Formula & System & Functional & Remark & Harmonic vibrational frequency [cm-1] \\
\hline
α-quartz SiO2(10-10) with 7.6 vicinal silanols per nm² & band of the Si-O stretch of OH bonded to Si (mixed with the motion of the slab's own bonds; the highest in wavenumber of 3 such; one mode per cell) at the reacting site after the step O-H* + HfCl4 → O-HfCl3* + HCl, 1.3 nm² cell & rev-vdW-DF2 & such values missed their lab check in r2SCAN+rVV10; the product may have lower forms & 955 \\